Simulation summary

Formula	System	Functional	Remark	Thermodynamically stable charge state for all Fermi levels in the gap of amorphous InGaZnO$_{4}$ [e]
V_O with added Cl near the a-SiO$_{2}$/a-InGaZnO$_{4}$ interface (model 2)	z = 5.7 Å into amorphous SiO$_{2}$, with z = 0 at interface 1	HISS	one site in one model; shallow levels aren't counted	1
O vacancy with added H near the amorphous Al$_{2}$O$_{3}$/amorphous InGaZnO$_{4}$ interface	z = 2.0 Å into amorphous Al$_{2}$O$_{3}$, with z = 0 at interface 2	HISS	one site in one model; shallow levels aren't counted; the passivant doesn't stay bonded at the defect; a nearby site is lower; a lower state of another sort isn't counted; includes a wider rearrangement of the stack	3